DFT results

Task: estimate the r²SCAN+rVV10 result for mullite-type Bi<sub>2</sub>Ga<sub>4</sub>O<sub>9</sub>.
Answer: ΔE<sub>f</sub> -1.90 eV per atom

Task: estimate the r2SCAN result for Ca<sub>7</sub>Hf<sub>12</sub>SnO<sub>32</sub> in Cm, No. 8.
Answer: ΔE<sub>f</sub> -3.52 eV per atom

Task: estimate the r2SCAN result for ScZrCoSi<sub>2</sub> in C2/m, No. 12.
Answer: ΔE<sub>f</sub> -0.86 eV per atom

Q: What does r2SCAN give for Rb<sub>24</sub>Pb<sub>7</sub>SbF<sub>48</sub> in P1, No. 1?
A: The ΔE<sub>f</sub> is -2.70 eV per atom.

Q: What does r2SCAN give for Mg<sub>2</sub>Ag<sub>6</sub>In in I4/mmm, No. 139?
A: The ΔE<sub>f</sub> is -0.10 eV per atom.

Task: estimate the r2SCAN result for Nb<sub>36</sub>MnSi<sub>23</sub> in Pmm2, No. 25 (non-spin-polarized).
Answer: ΔE<sub>f</sub> -0.67 eV per atom

Task: estimate the r²SCANh result for Sr24Ti7SiO40 in I-4m2.
Answer: ΔE<sub>f</sub> -3.21 eV per atom

Task: estimate the r2SCAN result for Zn<sub>2</sub>TaN<sub>3</sub> in P6<sub>3</sub>mc, No. 186.
Answer: ΔE<sub>f</sub> -0.68 eV per atom

Task: estimate the r2SCAN result for ZrGeTe<sub>3</sub> in Pnma, No. 62.
Answer: ΔE<sub>f</sub> -0.64 eV per atom

Q: What does HSE06 give for K<sub>2</sub>ZnTe<sub>2</sub> in Ibam, No. 72?
A: The ΔE<sub>f</sub> is -1.01 eV per atom.

Q: What does r2SCAN give for Hf<sub>4</sub>NiRh in F-43m, No. 216?
A: The ΔE<sub>f</sub> is -0.50 eV per atom.

Task: estimate the r²SCAN+rVV10 result for Zr<sub>4</sub>O in R-3, No. 148.
Answer: ΔE<sub>f</sub> -1.25 eV per atom